Computed values

r2SCAN+rVV10 run on NiO₂Zn (space group P1, #1) (remark: doubtful) finished: hole effective mass (harmonic mean over directions) = 0.759 mₑ
PET-OMat-S (machine-learned potential) run on Au₄Cl₃N₃ (space group C2, #5), uniaxial [010] strain of +3% finished: atomic volume = 20 Å³ per atom